DFT results

NaAg₄Cl₅ (space group I4/mmm) by DFT (PBEsol) => hole mass (harmonic mean over directions) 0.737 m_e, shear modulus (Hill average) 9.42 GPa, Young's modulus (Hill average) 26.56 GPa, elastic constant C11 60.00 GPa, elastic constant C12 47.31 GPa